Simulation summary

At the optPBE-vdW level, tetragonal Sr₂PbSnO (P4/mmm) (remark: doubtful: the cell and its end members may not have kept one structure) shows an energy of mixing from Sr3SnO and Pb3SnO in the Pm-3m structure of -70.35 meV/atom.